Compound & Symmetry & Theory & Volume per atom [A^3/atom] \\
\hline
RuPt$_{2}$Ni$_{2}$Ga$_{5}$ & P4mm, #99 & PET-OMat-S (machine-learned potential) & 13.9 \\